Calculated properties

crystal	method	remark	substitutional Nb energy relative to the most stable Nb site there [eV]	E(Nb_Mo + V_Mo pair) − E(most stable Nb state there) [eV]	excess energy of interstitial or interstitialcy Nb over the most favorable Nb state there [eV]
Nb diffusion along the Σ13 (431)[-111] STGB in bcc Mo	r2SCAN meta-GGA	this method missed its lab check	0.00	1.67	2.29